Calculated properties

rev-vdW-DF2 gives the band of the antisymmetric Ge-H stretch of GeH3 bonded to Ge (2 modes per cell) at the reacting site after the step GeH4(g) → GeH3* + H* (at neighbouring atoms of two dimers in one row (bare Si and bare Ge)) on bare Si(001)-2×1 (2.4 nm² cell) (remark: the product may have lower forms) a mean internuclear distance r of the bonds taking part in the stretch of 1.540 angstrom.
r2SCAN+rVV10 predicts that the band of the Si-O stretch of OH bonded to Hf and Si (mixed with the motion of the slab's own bonds; one mode per cell) at the reacting site before the step O-HfCl3* + H2S → O-HfCl2(SH)* + HCl (earlier: HfCl4 binds at O-H and loses Cl as HCl) on α-cristobalite SiO2(101) surface with 4.9 single silanol groups per nm² (1.6 nm² cell) has a mean internuclear distance r of the bonds taking part in the stretch of 1.675 angstrom and a Cartesian IFC between the bonded atoms in the bond direction of 18.7 eV/Å².